compound & symmetry & system & observed & theory & work function [eV] \\
\hline
Nb$_2$CN(010) slab & No. 59 & 4.4 Å film & - & r2SCAN+rVV10 & 3.3 \\
rock-salt TiN(001) slab & - & 10.6 Å film & TiN (Fm-3m): work function 4.6 eV & rev-vdW-DF2 & 3.2 \\